Computed values

With PBEsol, we obtain for GdY₃Cu₂O₈ in #38 (remark: doubtful: the cell and its end members may not have kept one structure) an energy of mixing from Gd2CuO4 and Y2CuO4 in the I4/mmm structure of 0.311 meV/atom. Calculations on Gd₃YCu₂O₈ in #38 with PBEsol (remark: doubtful: the cell and its end members may not have kept one structure) yield an energy of mixing from Gd2CuO4 and Y2CuO4 in the I4/mmm structure of 0.318 meV/atom.